DFT results

Q: What does r²SCAN+rVV10 give for MnS2 (R-3m) (+1.2% biaxial strain in the (0001) plane)?
A: The largest local spin magnetic moment μ_spin is 3.155 μ_B, the elastic strain energy is 2.810 meV/atom and the mean biaxial stress (tension positive) is 1.782 GPa.
In the lab, unstrained MnS2 (Pa-3) shows an ordered moment of 5 μB (for Mn, 4.2 K).

Task: estimate the DFT-HSE06 result for LaPtSi (I4_1md) (-1.5% biaxial strain in the (001) plane, other dimensions held) (remark: without LO-TO splitting).
Answer: highest Γ-point phonon frequency 344 1/cm

Q: What does r²SCAN+D3(BJ)+SOC give for ordered Cd0.5Hg0.25Mg0.25Te (Pmm2)?
A: The volume per atom is 34 Å³/atom.

Task: estimate the rVV10 result for Bi4P2Se3 (P-3m1).
Answer: volume per atom 28 Å³/atom

Task: estimate the PET-OMat-S (machine-learned potential) result for ScAuTe2 (R-3m).
Answer: lowest optical phonon frequency at Γ (imaginary shown as negative) 46.26 1/cm

Q: What does N12 give for TaVSn (Imma)?
A: The calculated energy gap is 0.0 eV.

Task: estimate the DFT-HSE06 result for ordered Sn0.5Ge0.5S0.25Se0.75 (R3m) (-1.5% uniaxial strain along [11-20]).
Answer: calculated energy gap 0.3 eV

Q: What does DFT-r2SCAN give for YCo4Ga (F-43m) (-3% uniaxial strain along [001])?
A: The ρ is 7.779 g/cc, the mean NN distance is 2.564 angstrom, the shortest Co nearest-neighbour distance is 2.436 angstrom, the longest Co–neighbour distance in the first coordination sphere is 2.518 angstrom and the mean lateral strain ε_lat is 1.638 %.

Q: What does PET-OMAD-S (machine-learned potential) give for AgRhPbS4 (Imma)?
A: The E_form is -0.3 eV per atom.

Task: estimate the DFT (LDA) result for YBiSe2F2 (Pm).
Answer: volume per atom 19 Å³/atom

Q: What does MACE-MPA-0+D3(BJ) (machine-learned potential) give for Ga4AlAs2Sb3 (Cm)?
A: The bulk modulus is 59 GPa.

Q: What does r²SCAN+SOC give for V4WAl (P4/mmm)?
A: The volume per atom is 14 Å³/atom.